Computed values

monoclinic HfO2 (space group P21/c), Nb on Hf's site, in its lowest form at each charge / DFT-r2SCAN (remark: the supercell may bias an open shell's anisotropy; not checked against measurements) / dE_f/dε for biaxial strain in the (001) plane, tension positive, q = 0: 34 meV/% / strain coefficient of the formation energy for uniaxial stress along [100], tension positive, charge state q = 0: 5 meV/%